Computed values

Sr2Sb2O2S3 (C2/m) (+2.4% biaxial strain in the (001) plane) was studied in r2SCAN meta-GGA, where its a-axis lattice constant equals 13.31 Å, its b-axis lattice constant equals 3.998 Å, its cell parameter along the c axis equals 9.496 Å, its density equals 4.430 g/cc, its mean nearest-neighbour distance equals 2.341 Å and its minimum first-shell coordination distance d_min of S equals 2.730 Å.

In2TeS (Pmn21, no. 31) (+1% uniaxial strain along [001]) was studied in r2SCAN meta-GGA, where its a-axis lattice constant equals 4.216 Å, its b-axis lattice constant equals 5.093 Å, its cell parameter along the c axis equals 11.16 Å, its density equals 5.396 g/cc, its mean nearest-neighbour distance equals 2.632 Å and its minimum first-shell coordination distance d_min of S equals 2.539 Å.